Within HISS, a germanium–hydrogen defect pair (Ge_Si–H_i) in quartz (SiO2) (No. 154) (net spin moment: 1 μB for charge 0, 0 μB for charge -1) (remark: it has rearranged away from the named sites; one charge is never the lowest (negative U); such values missed their lab check) is found to have a luminescence band width at 0 K for capture of an electron by the defect with charge 0 of 0.58 eV and a full width at half maximum of the emission band at 0 K for hole capture at charge -1 of 0.57 eV.
Within optB88-vdW//rev-vdW-DF2, SiH3N(CH3)2* → SiH2N(CH3)2* + H* on Si-terminated IrSi(011) (b < a < c) with 5.1 F nm⁻² preadsorbed (slab cell with a surface area of 1.57 nm²) (remark: the same calculation in rev-vdW-DF2 missed its lab check on clean surfaces' barriers; it may split as it lands; only an estimate, as no saddle converged) is found to have an E_TS − E_IS, with the adsorbed reactant as initial state of 0.23 eV.
Within PBE0-D3(BJ)//ωB97X-D3(BJ), the gas-phase protolysis Sc(Me-amd)Cp2 + HCl → Sc(Me-amd)CpCl + CpH (Me-amd: N,N'-dimethylacetamidinate) (remark: the same calculation in ωB97M-V missed its lab check on transition metals' reaction enthalpies) is found to have a 298 K reaction enthalpy of -30.6 kJ/mol.
Within DD-PBE0 on r2SCAN geometries, an extra Ni atom in amorphous La2O3 (charge 0, mean over cells' lowest sites) (remark: not checked against measurements; a learned potential made the glass; charge or spin leaves the guest in some cells; the glass settled further in some cells) is found to have an E_sol vs. isolated Ni atom of -2.67 eV.
Within LAK on r2SCAN geometries, an In atom (bonded to 5 O; 2.60 Å from the defect) at two interstitial H from a split H2 (charge 0; as one H on metal and a hydroxyl; the metals nearest to either H are In at 1.8 Å, In at 2.6 Å, In at 2.6 Å, In at 2.6 Å and In at 2.7 Å) in amorphous In-Ga-Zn oxide (In:Ga:Zn = 4:1:1) (remark: such values missed their lab check, which had only other elements; a learned potential made the glass) is found to have a QCC C_Q for In-115 of 237 MHz.
The band of the Si-H stretch of SiH bonded to two Cl and Ge (one mode per cell) at the reacting site after the step SiHCl3(g) → SiHCl2* + Cl* (at two bonded surface atoms (bare Ge and bare Ge)) on otherwise hydrogen-terminated Si(110) surface (1.3 nm² per periodic cell) was studied in rev-vdW-DF2 (remark: the product may have lower forms), where its d_avg of the bonds involved in the stretching mode equals 1.486 Å.
the gas-phase ion-pair formation e⁻ + Mg(SiMe3)Cl → MgCl⁻ + SiMe3⁺ + e⁻ was studied in ωB97M-V//ωB97X-D3(BJ) (remark: not checked against measurements), where its thermochemical threshold at 0 K equals 6.96 eV.
europium-doped HfO2, antipolar orthorhombic phase (Pbca), 18.8% of cation sites doped, 4.69% of oxygen sites vacant as compensation (fully relaxed Hf26Eu6O61 supercell, one special quasi-random structure) was studied in r2SCAN+rVV10 (remark: a more distorted form of the stress-free antipolar phase is lower), where its V per cation equals 34.36 Å^3.
Within r2SCAN molecular dynamics, one impact of a neutral 50 eV Kr atom on Si0.5Ge0.5(100)-2×1 passivated with one chlorine atom per dimer atom (impinging normally, impact parameters 0.53 Å (Cl, 2.0 Å above the top) and 1.22 Å (Ge, at the top), slab 0 K, depth below the host's uppermost atom, negative if above) (remark: one trajectory, not a mean) is found to have a potential energy change at 0.8 fs of -0.02 eV, a potential energy change at 6.7 fs of 0.05 eV, a potential energy change at 12.6 fs of 0.78 eV, a potential energy change at 18.6 fs of 5.02 eV, a potential energy change at 25.3 fs of 16.06 eV and a potential energy change at 26.4 fs of 17.07 eV.
Within PBE0-D3(BJ)/SMD//B3LYP-D4, the aqueous cleavage of the Si-N bond of Si(NH2)3-NHSiH3 (a cluster model of silicon nitride) by water (helped by H3PO4) (3 further explicit waters, etchant at 1 mol/L, associative path) (remark: this method missed its lab check; in ωB97M-V/SMD it lies below a neighboring minimum, so is no barrier from that side) is found to have a G_rel of the 3rd TS (H transfer, T = 25 °C, zero at separated reactants) of -53.9 kJ/mol.
Within r²SCAN, a Ga atom (bonded to 5 O; 3.46 Å from the defect) at an O vacancy with one H 3.2 Å away (charge -1; as H on metal; the missing O was bonded to 4 In; the metals nearest to the vacant site are In at 1.8 Å, In at 1.8 Å, In at 2.4 Å, In at 3.8 Å and In at 3.8 Å) in amorphous In-Ga-O with In:Ga = 3:1 (remark: not checked against measurements; a learned potential made the glass; metals trap two of the electrons, and in HSE06 such forms are almost never as stable as charge +1; without the cell's charged background, about 0.2 eV higher per unit of positive charge; with the core hole its sign may differ) is found to have an initial-state Ga 1s core-level shift (CLS) from the mean Ga binding energy in the defect-free film of 0.08 eV and an initial-state Ga 1s core-level shift (CLS) from the same atom's binding energy in the pristine structure of -0.10 eV.
An O atom (bonded to 3 In and 1 Zn; 3.88 Å from the defect) at an O vacancy with one H 3.6 Å away (charge -1; as H on metal; the missing O was bonded to 3 In; the metals nearest to the vacant site are Ga at 1.7 Å, In at 1.7 Å, In at 2.3 Å, In at 3.1 Å and In at 3.1 Å) in amorphous In-Ga-Zn oxide (In:Ga:Zn = 3:1:1) was studied in r²SCAN (remark: not checked against measurements; a learned potential made the glass; it may ionize in a larger cell; metals trap two of the electrons, and in HSE06 such forms are almost never as stable as charge +1; without the cell's charged background, about 0.2 eV higher per unit of positive charge; with the core hole its sign may differ), where its initial-state O 1s core-level shift (CLS) from the mean O binding energy in the defect-free film equals 0.20 eV and its initial-state O 1s core-level shift (CLS) from the same atom's binding energy in the pristine structure equals -0.05 eV.
An O atom (bonded to 3 In and 1 Zn; 2.76 Å from the defect) at interstitial H (charge +1; as a hydroxyl; nearest metals Zn at 2.2 Å, Zn at 2.5 Å, In at 2.6 Å, In at 2.6 Å and In at 2.8 Å) in amorphous In-Zn-O with In:Zn = 1:2 was studied in r²SCAN (remark: not checked against measurements; a learned potential made the glass; without the cell's charged background, about 0.2 eV higher per unit of positive charge; with the core hole its sign may differ), where its initial-state O 1s core-level shift (CLS) from the mean O binding energy in the defect-free film equals -0.08 eV and its initial-state O 1s core-level shift (CLS) from the same atom's binding energy in the pristine structure equals 0.10 eV.
Ni on Ti's site in rutile TiO2 (P42/mnm) (charge +2, spin 1, about Cs symmetry, nucleus: Ni with 6 O at 1.85 to 1.87 Å, part of the defect, 1.86 Å from the atom with the most spin) was studied in DD-PBE0 on HSE06 geometries (remark: not checked against measurements; a lower, rearranged state exists; the ground state is unsure; the sign means little, as η is near 1), where its nickel-61 quadrupolar coupling constant C_Q equals -5.18 MHz.
Those unreacted O-H bonds that were held in place (1 per cell) around the step N-H* + HfCl4 → N-HfCl3* + HCl on aminated monoclinic HfO2(001) with 3.8 bridging NH2 and 3.8 bridging OH per square nanometre (1.1 nm² per periodic cell) was studied in finite-field PBEsol (remark: not checked against measurements; each bond is taken as a local mode), where its sum of the infrared intensities of their stretching vibrations before the step, for light polarized along the surface normal equals 1 km/mol.
Within PBE0-D3(BJ)/SMD//B3LYP-D4, aqueous-phase Si–N bond breaking by HF in silicon nitride modeled by the SiF3-NHSiH3 cluster (no added explicit water, 1 mol L⁻¹ etchant, associative reaction path) (remark: this method missed its lab check; the change with temperature is unreliable; ωB97M-V's Si-N barriers are far below those from measured etch rates) is found to have a log₁₀(k_TST/s⁻¹) per bond (80 °C, [etchant] = 1 M) of 0.2.